Simulation summary

When a (001)-oriented surface of rutile tin(IV) oxide (space group #136) (thickness t = 6.4 Å) is calculated with PBE+D3, the surface energy is 1.82 J/m2. We ran GGA-PBEsol on a (110)-oriented surface of tetragonal Hf3CN2 (space group #139) (thickness t = 11.4 Å) (remark: doubtful: it includes the strain energy of another functional's geometry) and found that its surface energy is 1.85 J/m2. We ran GGA-PBEsol on the (100) surface of R-Nb2O5 (space group C2/m) (19.4 Å film) (remark: doubtful: it includes the strain energy of another functional's geometry) and found that its surface energy is 0.80 J/m2. We ran GGA-PBEsol on the (010) surface of Nb2W3 (space group Fmmm) (6.8 Å film) and found that its surface energy is 3.23 J/m2. When a (100)-oriented surface of orthorhombic HgMg2SeTe2 (space group #44) (thickness t = 4.5 Å) is calculated with GGA-PBE (remark: doubtful: it includes the strain energy of another functional's geometry), the surface energy is 0.20 J/m2. When a (100)-oriented surface of monoclinic ZrTiGeSi3 (space group #5) (thickness t = 8.7 Å) is calculated with GGA-PBE (remark: doubtful: it includes the strain energy of another functional's geometry), the surface energy is 1.55 J/m2. We ran MACE-MPA-0 (machine-learned potential) on the (010) surface of Ti2Ni2GeSi (space group P21/m) (3.7 Å film) and found that its surface energy is 2.03 J/m2. We ran PET-MAD-S 1.6 (machine-learned potential) on a (100)-oriented surface of orthorhombic PbCdS2 (space group #31) (thickness t = 7.7 Å) and found that its surface energy is 0.33 J/m2.